compound & space group & functional & E$_{form}$ [eV/atom] \\
\hline
Tl$_2$VCS & P-6m2 & PBEsol & 0.29 \\
TiZrCN & R3m & r2SCAN & -1.51 \\